crystal; system; theory; remark; electron barrier [eV]; hole barrier [eV]; observed
Fm-3m Co2FeSi(110) on P-4m2 InGaP2(100) [zincblende (110)]; -; r2SCAN+rVV10 with HSE06 band edges; this method failed a lab check: a barrier's change between two metals on one substrate; 0.28; 1.50; -
TiN(111)/Si(111) interface with Ge substituted for Si; impurity sheet density 1.95×10¹⁴ cm⁻²; HSE06; "an idealized interface; the same calculation in r2SCAN failed its lab check"; 0.25; 0.90; -
film of Fm-3m Co₂FeSi(100) on C2/m alumina(100); -; r2SCAN+rVV10 with HSE06 band edges; this method failed a lab check: a barrier's change between two metals on one substrate; 1.94; 4.70; -
Pm-3m RuAl(100) on P-43m Cu3VSe4(100); -; r2SCAN+rVV10 with HSE06 band edges; this method failed a lab check: a barrier's change between two metals on one substrate; 0.97; 0.73; -
film of Fm-3m copper(111) on R-3c gallium oxide (0001); -; r2SCAN+rVV10 with HSE06 band edges; this method failed a lab check: a barrier's change between two metals on one substrate; 1.57; 3.06; Cu on Ga2O3 (β): Schottky barrier for electrons = 0.98 eV (6e+16 carriers per cm³, n-type, plain Schottky diode, ideality factor 1.05, I-V)
film of Cmcm YGe₃(001) on F-43m boron arsenide (111)B; -; r2SCAN+rVV10 with HSE06 band edges; this method failed a lab check: a barrier's change between two metals on one substrate; 1.57; 0.18; -
CoSi2 on AlGaAs2(110); -; r2SCAN with HSE06 band edges; "this method failed a lab check: a barrier's change between two contacts on one III–V crystal; this method failed a lab check: a barrier's change between two nitrides or other such compounds on Si or Ge"; 0.93; 0.81; -
Au₃Cu/gallium antimonide (001) stack; -; r2SCAN with HSE06 band edges; this method failed its lab check; 0.39; 0.15; -